With HSE06, we obtain for Sr3Ca3As4P2 [P-62m] a computed energy band gap of 0.74 eV.
Calculations on trigonal BaLaPd2P2 [#164] (6 GPa) with optB86b-vdW yield a V/N of 21.1 Å3/atom.
With TASK, we obtain for rhombohedral PbSnSSe [#160] (4.5 GPa) a computed smallest direct gap of 0.287 eV.
Calculations on orthorhombic Cs2TlPO4 [#44] with r2SCAN+D3(BJ)-ATM yield a formation energy per atom of -2.14 eV atom⁻¹.
With TASK, we obtain for monoclinic Cu3NCl2I [#6] a magnetization M of 0.19 μB per atom.
Calculations on monoclinic IrCuAl4 [#12] with LDA yield a mean density of states in a window of roughly ±0.2 eV centred on EF of 0.298 states/eV per atom.
Calculations on trigonal HfW2O8 [#164] (+0.8% (0001) biaxial strain) with r2SCAN+D3(BJ) yield a V/N of 15.8 Å3/atom.
Calculations on orthorhombic Mg2Cd3S2Te3 [#44] with PBEsol (remark: without LO-TO splitting) yield a maximum zone-center phonon frequency (no LO-TO splitting) of 336 cm⁻¹.
Calculations on monoclinic TaS2 [#8] with r2SCAN+D3(BJ) yield a mean density of states in a window of roughly ±0.4 eV centred on EF of 0.612 states/eV per atom.
Calculations on orthorhombic La4Pt4Sb3As [#44] with HSE06 yield a computed energy band gap of 0.00 eV.
Calculations on tetragonal CsAlO2 [#122] (at the lattice parameters of RbAlO2) with HSE06 yield a computed smallest direct gap of 6.795 eV.
Calculations on monoclinic Mg2LaTaO6 [#12] with PBEsol yield a min. optical phonon freq. at Γ (imag. as negative) of -118.1 cm⁻¹, an average ε∞ of 4.234 and a n∞ (orientational average) of 2.058.